First-principles data

Q: What does HSE give for Si2O3(SO4) (space group P41212)?
A: The volume is 15.1 Å³/atom.